Computed values

IrSnAs [P21/c] | r²SCAN | interband ε2 (0.5 eV): 64 | interband ε2 (0.75 eV): 43 | interband ε2 (1 eV): 25 | interband ε2 (1.25 eV): 18 | interband ε2 (1.5 eV): 14 | interband ε2 (2 eV): 9.6